First-principles data

r²SCAN+U predicts that VMnO₃-I has a spontaneous magnetization of 0.00 T and an energy gain of the FM state over the most stable alternative spin configuration of -9 meV per magnetic atom.
r²SCAN+U predicts that VTi₂O₄ (P4₃22, No. 95) has a spontaneous magnetization of 0.00 T.